Simulation summary

According to HSE06, trigonal CsCdCoH6 (P312, no. 149) has a volume of 13.9 Å³ per atom.

According to MACE-MPA-0 (machine-learned potential), monoclinic Ba2CN2Cl2 (C2/m, no. 12) has a lowest optical phonon at the zone centre (negative if imaginary) of 55.39 cm⁻¹.

According to PBEsol, tetragonal Pd2AuTl (P4_2/mmc, no. 131) (at 6 GPa) has a volume of 16.3 Å³ per atom.

According to PBEsol, monoclinic Ba3IrO6 (C2/m, no. 12) (-2.4% biaxial strain in the (010) plane) (remark: doubtful: two programs disagree under PBEsol) has a magnetic moment of 0.29 μB per atom.

According to r2SCAN, Ag4Au5Zn (P2/m) (-0.5% uniaxial strain along [100]) has a lattice constant a of 7.111 Å, a lattice constant b of 2.904 Å, a lattice constant c of 8.481 Å, a density of 14.43 g/cm³, a mean distance to the nearest neighbour of 2.799 Å and a shortest distance from Ag to its first shell of neighbours of 2.844 Å.

According to GW (G0W0 from r2SCAN), triclinic C9H7N5 (P-1, no. 2) (at 4.5 GPa) has a calculated band gap of 5.71 eV.

At the PET-MAD-S 1.6 (machine-learned potential) level, tetragonal Ti8Ge (I4/mmm, no. 139) shows a lowest optical phonon at the zone centre (negative if imaginary) of 127.3 cm⁻¹.

At the HSE06 level, Zr3NbMg2C2 (P3m1) shows a volume of 18.1 Å³ per atom.